interstitial O near the interface of amorphous HfO2 on amorphous InGaZn4O7, 1.0 Å into the amorphous InGaZn4O7 from interface 2, bonded to 2 O at charge +2, bonded to 2 Hf + 1 Zn at charge -2 | HSE06 (remark: one site in one model; one charge is only metastable; the glass itself may hold the carrier; the defect moves or rebonds away from this site; not converged with the cell's size; its depth differs with its charge; this method missed its lab check; includes rebonding) | ΔQ (0/-1) 27.2 amu^½ Å
4H-silicon carbide in P63mc, #186, S incorporated on the C sublattice next to the H interstitial (S_{C}–H_{i}), at a cubic (k) C lattice site, total spin moment 0 μB in the +3 charge state and 1 μB in the +2 charge state | r2SCAN (remark: it has rearranged away from the named sites; one charge is never the lowest (negative U); the pair isn't bound at some charges) | ΔQ (+3/+2) 1.78 amu^½ Å | max. atomic displacement, +3/+2 1.08 Å